| Formula | System | Method | Remark | Result |
|---|---|---|---|---|
| N at a subsurface interstitial site of W(110) | least tightly bound of 6 adsorbed N per cell (10.5 per nm²), incorporated at its most favorable site 2.15 to 4.3 Å into the slab, with the others kept on the surface | rev-vdW-DF2 | - | N height above the topmost atoms of the clean surface -3.20 Å; shortest N–W distance 1.96 Å; r(N···N) to the closest other N in the layer 4.59 Å; partial charge on N from Bader analysis -1.54 e |
| transition state for diffusion of N into the Si-terminated hexagonal MoSi2(10-11) surface | adsorbed N at 5.6 nm⁻² (4/cell), least-bound atom only, rest left on the surface, connecting its best site in the top 2.15 Å with its best site 2.15–4.3 Å into the slab | rev-vdW-DF2 | the layer reconstructs the surface, and other reconstructions may be lower | N height above the topmost atoms of the clean surface -2.38 Å; shortest N–Si distance 1.78 Å; shortest N–Mo distance 1.96 Å; r(N···N) to the closest other N in the layer 3.01 Å; partial charge on N from Bader analysis -1.76 e |
| N in a subsurface interstice of ferromagnetic Co(0001) | least tightly bound of 2 adsorbed N per cell (4.2 per nm²), incorporated at its most favorable site 2.15 to 4.3 Å into the slab, with the others kept on the surface | rev-vdW-DF2 | - | N height above the topmost atoms of the clean surface -2.90 Å; shortest N–Co distance 1.83 Å; r(N···N) to the closest other N in the layer 5.49 Å; partial charge on N from Bader analysis -1.06 e; Δm_tot of the slab -3.9 Bohr magnetons |
| transition state for N diffusion into Si/Ti-terminated Ti5Si3(0001) | end states: most stable surface site and most stable subsurface site down to 2.15 Å, moving atom: the most weakly adsorbed of 5 N per cell (10.4 nm⁻²), others remain adsorbed | rev-vdW-DF2 | the highest saddle may be that of a move along the surface | N height above the topmost atoms of the clean surface 1.19 Å; shortest N–Si distance 1.66 Å; shortest N–Ti distance 1.86 Å; r(N···N) to the closest other N in the layer 2.63 Å; partial charge on N from Bader analysis -1.71 e |